Simulation summary

Calculations on HBr adsorbed on the TiSi2 (131) facet terminated by silicon and titanium (C54 structure, a axis shortest, c axis longest) with optB88-vdW//rev-vdW-DF2 (remark: the same calculation in rev-vdW-DF2 missed its lab check on binding energies; some starts fell apart, so it may be short-lived) yield a free energy of adsorption with harmonic vibrational contributions at 200 °C and 10 Pa of 0.32 eV, a free energy of adsorption with harmonic vibrational contributions at 300 °C and 10 Pa of 0.53 eV and a free energy of adsorption with harmonic vibrational contributions at 400 °C and 10 Pa of 0.73 eV. With r2SCAN+rVV10//rev-vdW-DF2, we obtain for N2 adsorbed on Al-terminated NiAl(100) (remark: the same calculation in rev-vdW-DF2 missed its lab check on binding energies) a free energy of adsorption with harmonic vibrational contributions at 200 °C and 10 Pa of 0.11 eV, a free energy of adsorption with harmonic vibrational contributions at 300 °C and 10 Pa of 0.36 eV and a free energy of adsorption with harmonic vibrational contributions at 400 °C and 10 Pa of 0.61 eV. Calculations on MeCpH adsorbed on Rh(100) (MeCpH: 1-methylcyclopentadiene) with optB88-vdW//rev-vdW-DF2 (remark: the same calculation in rev-vdW-DF2 missed its lab check on binding energies) yield a free energy of adsorption with harmonic vibrational contributions at 200 °C and 10 Pa of -1.18 eV, a free energy of adsorption with harmonic vibrational contributions at 300 °C and 10 Pa of -0.89 eV and a free energy of adsorption with harmonic vibrational contributions at 400 °C and 10 Pa of -0.61 eV. Calculations on CH3N(CH3)CHCH2 on Al-terminated Ni2Al3(10-11) with optB88-vdW//rev-vdW-DF2 (remark: the same calculation in rev-vdW-DF2 missed its lab check on binding energies) yield a free energy of adsorption with harmonic vibrational contributions at 200 °C and 10 Pa of -0.83 eV, a free energy of adsorption with harmonic vibrational contributions at 300 °C and 10 Pa of -0.52 eV and a free energy of adsorption with harmonic vibrational contributions at 400 °C and 10 Pa of -0.22 eV. With r2SCAN+rVV10//rev-vdW-DF2, we obtain for CH3I* on Al/Cu-terminated η2-CuAl(001), Miller indices in the b < c < a setting (remark: the same calculation in rev-vdW-DF2 missed its lab check on binding energies) a free energy of adsorption with harmonic vibrational contributions at 200 °C and 10 Pa of 0.46 eV, a free energy of adsorption with harmonic vibrational contributions at 300 °C and 10 Pa of 0.68 eV and a free energy of adsorption with harmonic vibrational contributions at 400 °C and 10 Pa of 0.89 eV. Calculations on Ru(Me-amd)2(CO)2 adsorbed on Al-terminated RuAl(100) (Me-amd: N,N'-dimethylacetamidinate) with r2SCAN+rVV10//rev-vdW-DF2 (remark: the same calculation in rev-vdW-DF2 missed its lab check on binding energies) yield a free energy of adsorption with harmonic vibrational contributions at 300 °C and 10 Pa of -0.13 eV and a free energy of adsorption with harmonic vibrational contributions at 400 °C and 10 Pa of 0.24 eV.